We ran DFT (PBEsol) on monoclinic Mg<sub>5</sub>AgAuZn<sub>5</sub> (space group Pm, No. 6) (remark: doubtful) and found that its density of electronic states g(E) within roughly 0.4 eV on either side of the Fermi level is 0.325 states/eV per atom.

When trigonal HfZrCN (space group P3m1, No. 156) is calculated with DFT-LDA, the density of electronic states g(E) within roughly 0.4 eV on either side of the Fermi level is 0.316 states/eV per atom.

We ran DFT-LDA on a substitutional antimony impurity at the osmium site (Sb<sub>Os</sub>) in cubic Ba<sub>2</sub>LiOsO<sub>6</sub> (space group Fm-3m, No. 225) (on 1 of 4 sublattice sites) (remark: doubtful) and found that its density of electronic states g(E) within roughly 0.4 eV on either side of the Fermi level is 0.187 states/eV per atom.

When cubic K<sub>3</sub>Ag (space group Pm-3m, No. 221) is calculated with DFT (PBE), the density of electronic states g(E) within roughly 0.4 eV on either side of the Fermi level is 0.489 states/eV per atom.